Calculated properties

Within HSE06 on r2SCAN geometries, an In atom (with a share of the trapped electrons; neighbours O at 2.16, 2.19, 2.29 and 2.33 Å; nearest metal Ga at 2.70 Å; 4.15 Å from the defect) at interstitial H (charge -1; as a hydroxyl; nearest metals In at 2.4 Å, In at 2.5 Å, Zn at 2.6 Å, Zn at 2.8 Å and Ga at 3.1 Å) in amorphous InGaZnO4 of low density (5.24 g/cm³) (remark: such values missed their lab check, which had only other elements; a learned potential made the glass; metals trap two of the electrons, and in HSE06 such forms are almost never as stable as charge +1; includes a lasting rearrangement of the glass) is found to have a quadrupole coupling C_Q of ¹¹⁵In of -314 MHz and a field-gradient asymmetry η of 0.37.